Calculated properties

Si0.5Ge0.5(100)-(2×1) with one Cl per dimer atom, etch step (*Ge)(*Si)(*SiCl)GeCl + Cl(g) → (*Ge)(*SiCl)GeCl2 + *Si• (Cl• breaking the Ge-Si back bond, from the Ge side), at a site where one Ge atom starts bonded to Cl at 2.16, Si at 2.41, Si at 2.47, Ge at 2.44 Å, 1.22 nm² cell / RPBE//r2SCAN+rVV10 (remark: r2SCAN+rVV10 missed its lab check on barriers; its electronic state is in doubt; one random arrangement of the alloy; other bonds change too; semilocal DFT tends to lower or remove radicals' barriers; the saddle may be that of another motion; without the halogen atom's spin-orbit coupling) / ETS relative to the separated reactants 0.19 eV